Calculated properties

| compound | theory | remark | ΔE_ads from the free atom (negative = exothermic) [eV] |
|---|---|---|---|
| isolated Nb adatom on H-covered Ru(0001) (1 ML H, fcc sites) | RPBE | the same calculation in r2SCAN+rVV10 missed its lab check on metal adatoms; the adatom is metastable, as it's lower once it enters or rearranges the surface | -4.396 |
| a single Nb adatom on θ-TaN(0001), with a full layer of NH in the places of the next N | rev-vdW-DF2 | the same calculation in r2SCAN+rVV10 missed its lab check on metal adatoms; the adatom is metastable, as it's lower once it enters or rearranges the surface; it has partly or wholly broken a bond of the surface; an idealized termination | -7.261 |
| isolated gold adatom on the (111) surface of platinum subjected to 3% tensile biaxial strain | r2SCAN+rVV10 | this method missed its lab check on metal adatoms; the slab's magnetism may be an artefact | -3.582 |
| a single Ru adatom on Cu(111) with Ru in a quarter of its top layer | RPBE | the same calculation in r2SCAN+rVV10 missed its lab check on metal adatoms; the adatom is metastable, as it's lower once it enters or rearranges the surface; functionals disagree on its spin; the slab's magnetism may be an artefact; the added element's arrangement is assumed | -3.793 |